Calculated properties

[HISS] ZnLuGaSe2STe [P1]: lowest zone-centre optic mode frequency (negative when imaginary) = 49.48 cm⁻¹
[DFT-r2SCAN] rutile HfO2 [P42/mnm]: lowest zone-centre optic mode frequency (negative when imaginary) = 99.78 cm⁻¹, directionally averaged lattice thermal conductivity κL at 300 K = 27.24 W/m·K, κ_lat ⊥ c at 300 K = 23.28 W/m·K, phonon thermal conductivity along the c-axis at 300 K = 35.17 W/m·K, isotropic average of the lattice thermal conductivity tensor at 300 K in the absence of isotopic disorder = 27.41 W/m·K; vs lab value: HfO2 (monoclinic, P21/c): thermal conductivity 1.14 W/(m K); HfO2 (phase not stated): thermal conductivity 1.14 W/(m K) (298 to 698 K), thermal conductivity 1.67 W/(m K) (311 K)